DFT results

crystal & system & method & remark & initial-state chemical shift of the Ga 1s binding energy from its mean in the defect-free film [eV] & initial-state contribution to the Ga 1s binding energy shift, referenced to the same atom with no defect present [eV] \\
\hline
a-Ga-Zn-O (cation ratio Ga:Zn = 5:1) & Ga atom (bonded to 4 O; 3.55 Å from the defect) at an O vacancy (charge +2; the missing O was bonded to 3 Ga; nearest metals Ga at 2.0 Å, Ga at 2.2 Å, Ga at 2.2 Å, Ga at 3.1 Å and Ga at 3.6 Å) & DFT (r2SCAN) & not checked against measurements; a learned potential made the glass; without the cell's charged background, about 0.2 eV higher per unit of positive charge; with the core hole its sign may differ & 0.43 & 0.29 \\
a-In–Ga–Zn–O with cation ratio In:Ga:Zn = 1:4:1 & Ga atom (bonded to 4 O; 2.68 Å from the defect) at an O vacancy (charge +2; the missing O was bonded to 2 In and 1 Ga; nearest metals In at 2.3 Å, Ga at 2.7 Å, In at 2.8 Å, Ga at 3.1 Å and Ga at 3.3 Å) & DFT (r2SCAN) & not checked against measurements; a learned potential made the glass; without the cell's charged background, about 0.2 eV higher per unit of positive charge; with the core hole its sign may differ & 0.32 & 0.16 \\